Computed values

| formula | space group | theory | hole mass (along b) [m_e] | hole mass (along c) [m_e] |
|---|---|---|---|---|
| RbPO2F2 | Pnma | r2SCAN meta-GGA | 7.9 | 15 |